Calculated properties

lone Cr ad-atom on Ru(10-10) / transition-state theory on RPBE with PBEsol's prefactor (remark: the same calculation in r2SCAN+rVV10 missed its lab check on barriers; the slab's magnetism may be an artefact) / jump rate per path in the next-easiest direction after the easiest at 25 °C: 0.0040 s⁻¹ / jump rate per path in the next-easiest direction after the easiest at 100 °C: 3.6 s⁻¹ / jump rate per path in the next-easiest direction after the easiest at 250 °C: 8200 s⁻¹ / jump rate per path in the next-easiest direction after the easiest at 400 °C: 600000 s⁻¹
lone Hf ad-atom on W(100) / transition-state theory on PBEsol with r2SCAN+rVV10's prefactor (remark: the same calculation in r2SCAN+rVV10 missed its lab check on barriers) / jump rate per path in the next-easiest direction after the easiest at 25 °C: 1.8e-20 s⁻¹ / jump rate per path in the next-easiest direction after the easiest at 100 °C: 5.5e-14 s⁻¹ / jump rate per path in the next-easiest direction after the easiest at 250 °C: 1.3e-06 s⁻¹ / jump rate per path in the next-easiest direction after the easiest at 400 °C: 0.017 s⁻¹
lone O ad-atom on Rh(110) / transition-state theory on RPBE with PBEsol's prefactor (remark: the same calculation in r2SCAN+rVV10 missed its lab check on barriers) / jump rate per path in the next-easiest direction after the easiest at 25 °C: 1.4 s⁻¹ / jump rate per path in the next-easiest direction after the easiest at 100 °C: 490 s⁻¹ / jump rate per path in the next-easiest direction after the easiest at 250 °C: 420000 s⁻¹ / jump rate per path in the next-easiest direction after the easiest at 400 °C: 1.8e+07 s⁻¹
lone Au ad-atom on Mo(100) / transition-state theory on PBEsol (remark: the same calculation in r2SCAN+rVV10 missed its lab check on barriers; a lower route may have been missed) / jump rate per path in the next-easiest direction after the easiest at 25 °C: 300 s⁻¹ / jump rate per path in the next-easiest direction after the easiest at 100 °C: 27000 s⁻¹ / jump rate per path in the next-easiest direction after the easiest at 250 °C: 4.5e+06 s⁻¹ / jump rate per path in the next-easiest direction after the easiest at 400 °C: 7.6e+07 s⁻¹